{"compound": "MgCdZn2Te4", "space_group": "R3m", "system": "(11-20) surface, 6.6 Å film", "method": "r²SCAN", "E_vac − E_CBM [eV]": 3.44}
{"compound": "CaAlB3O7", "space_group": "Cmme", "method": "HSE", "computed largest eigenvalue gap in the neighborhood of the Fermi level [eV]": 7.282, "computed highest occupied to lowest unoccupied eigenvalue gap [eV]": 7.282}
{"compound": "In5As2P2Sb", "space_group": "P1", "method": "HSE", "computed band gap [eV]": 0.68}
{"compound": "HgZn7S8", "space_group": "Cm", "method": "HSE", "computed largest eigenvalue gap in the neighborhood of the Fermi level [eV]": 2.599, "computed highest occupied to lowest unoccupied eigenvalue gap [eV]": 2.599}
{"compound": "VMoS2Se2", "space_group": "Cm", "method": "HSE06+D3(BJ)", "magnetic moment [μB per atom]": 0.17}
{"compound": "In3Ga2AsSb4", "space_group": "P1", "system": "Mg incorporated on the In sublattice (Mg_In) (next to 1 As and 3 Sb), 1-in-9 replacement", "method": "r2SCAN+rVV10", "remark": "doubtful", "substitution energy E_sub [eV]": -0.06}
{"compound": "Ca3Mg7In4", "space_group": "P-1", "system": "Ba incorporated on the Ca sublattice (Ba_Ca) (18-fold site), 1-in-6 replacement", "method": "r2SCAN+D3(BJ)", "density of states within about 0.4 eV of the Fermi energy [states/eV per atom]": 0.449}
{"compound": "HfZrSe3Te", "space_group": "C2/m", "system": "sheet, 3 layers", "method": "r2SCAN+rVV10", "E_vac − E_CBM [eV]": 5.21}
{"compound": "Sc3ZrO6", "space_group": "P21/m", "system": "neutral Sc vacancy (site 1 of 3), 40-atom cell", "method": "HSE", "density of states within about 0.4 eV of the Fermi energy [states/eV per atom]": 0.042}
{"compound": "Mg3Au2Ag2", "space_group": "R-3m", "system": "(0001) surface, 13.4 Å film", "method": "GGA-PBEsol", "remark": "doubtful", "work function Φ [eV]": 3.90}
{"compound": "wurtz-stannite AgCd2GaS4", "method": "RS-DDH", "computed largest eigenvalue gap in the neighborhood of the Fermi level [eV]": 2.409, "computed highest occupied to lowest unoccupied eigenvalue gap [eV]": 2.409, "experiment": "optical gap = 2.15 eV (orthorhombic, 300 K)"}
{"compound": "BaPt2Sb2", "space_group": "C2/m", "method": "OFR2", "density of states within about 0.4 eV of the Fermi energy [states/eV per atom]": 0.510}
{"compound": "NbTi3O8", "space_group": "Cm", "system": "neutral O-site vacancy (V_O) (site 6 of 8), 36-atom host supercell, chemical potentials taken from the elemental phases", "method": "r²SCAN", "defect formation energy [eV]": 5.72}
{"compound": "Pt2Te3", "space_group": "R-3c", "system": "neutral Pt-site vacancy (V_Pt), supercell of 30 atoms", "method": "BEEF-vdW", "density of states within about 0.4 eV of the Fermi energy [states/eV per atom]": 0.486}
{"compound": "Zr2TiGeO8", "space_group": "Cmm2", "method": "HSE", "computed largest eigenvalue gap in the neighborhood of the Fermi level [eV]": 3.847, "computed highest occupied to lowest unoccupied eigenvalue gap [eV]": 3.847}
{"compound": "Sr2BiF2", "space_group": "I4/mmm", "system": "(101) surface, 7.8 Å film", "method": "r²SCAN", "remark": "doubtful", "work function Φ [eV]": 2.12}